First-principles data

the reaction cyclo[CCCH(O)CHCHCH]* → CHCHCHCCCHO* on Ru(10-11) by optB88-vdW//rev-vdW-DF2 (remark: the same calculation in rev-vdW-DF2 missed its lab check) → transition-state energy relative to the adsorbed reactant 0.81 eV